## LiY3Pd2 (Fd-3m)
r2SCAN meta-GGA results
calculated VBM–CBM gap: 0.00 eV

## zirconium aluminum nitride Zr3Al2N (P4132, #213)
r2SCAN meta-GGA results
calculated VBM–CBM gap: 0.00 eV

## Ca3CdZnAs2S2 (R3m, #160)
HSE06 hybrid DFT results
calculated VBM–CBM gap: 1.60 eV

## PbSnP4N8 (Pc)
HSE06 hybrid DFT results
calculated VBM–CBM gap: 3.67 eV

## magnesium palladium telluride MgPdTe (F-43m, #216)
HSE06 hybrid DFT results
calculated VBM–CBM gap: 0.00 eV

## Li2SrSiO4 (P3121, #152)
HSE06 hybrid DFT results
calculated VBM–CBM gap: 6.47 eV

## CsNaC14Bi6 (P6, #168)
r2SCAN+rVV10 results
calculated VBM–CBM gap: 0.00 eV

## Ca4Bi9CdSbO30 (P3, #143)
HSE06 hybrid DFT results
calculated VBM–CBM gap: 2.46 eV